Computed values

formula, symmetry, system, functional, remark, result, measured
Ti2Ta2Nb2C3, C2/m, under uniaxial strain of +1.5% in the [100] direction, SevenNet-0 (machine-learned potential), -, atomic volume 14 Å3/atom, -
NiCo2HfO6, R3, -, MACE-MPA-0 (machine-learned potential), -, atomic volume 11 Å3/atom, -
ZrPt2Se6, C2/m, -2.4% biaxial strain in the (001) plane, TM, -, me* 0.40 mₑ, -
SnSi2, I4/mmm, -, DFT-PBEsol, -, ρ 5.128 g cm⁻³; mean NN distance 2.667 Å; lattice parameter along the a axis 3.335 Å; unit-cell edge length c 10.18 Å; minimum pair distance r_min around Sn sites 2.978 Å, -
Au3Ge, Imm2, -, DFT (r2SCAN), -, ΔEf 0.1 eV atom⁻¹, -
CeNi, Cmcm, +0.5% uniaxial strain along [010], hybrid DFT (HSE06), -, density of electronic states g(E) within roughly 0.2 eV on either side of the Fermi level 0.733 states/eV per atom; Fermi-surface average of vF 2.917 10⁵ m/s, -
InAl5As4P2, P3m1, at p = 6 GPa, TM, -, atomic volume 21 Å3/atom, -
Mg3CuZn2CdSi2, Amm2, -, BEEF-vdW, doubtful: it includes the strain energy of another functional's geometry, ΔEf 0.0 eV atom⁻¹, -
Na3LiO4, Amm2, -, r2SCAN+D4, doubtful: it relaxed to a cell whose proportions differ from the given one's by over 8%, computed band gap 3.1 eV, -
BaLaFeBiO6, Cm, -, DFT (r2SCAN), -, computed band gap 0.0 eV, -
TiGeSe, P4/nmm, +1% uniaxial strain along [100], DFT-PBEsol, -, "strain energy Es 0.838 meV per atom; uniaxial stress (+ tensile, − compressive) 1.895 GPa", -
FeAs, I4_1md, -, r2SCAN+rVV10, -, ΔEf 0.1 eV atom⁻¹, "FeAs (westerveldite, Pnma): formation enthalpy -43.51 kJ/mol (298.15 K)"
TaNbMo2, Pmmm, -2% biaxial strain in the (010) plane, WC, -, density of electronic states g(E) within roughly 0.2 eV on either side of the Fermi level 0.663 states/eV per atom; Fermi-surface average of vF 6.910 10⁵ m/s, -
AgAs2BiSe6, -, "sheet, on the lattice of AgP2BiSe6", revTPSS, doubtful, E_vac − E_CBM 4.7 eV, -
SrPdCl6, R-3m, -, r2SCAN+D3(BJ), -, unit-cell edge length c 7.591 Å; ρ 3.402 g cm⁻³; mean NN distance 2.412 Å, -
Zn2LiGaSe4, Amm2, -, MACE-MPA-0 (machine-learned potential), without LO-TO splitting, highest phonon wavenumber at q = 0 (without LO–TO splitting) 455 cm-1, -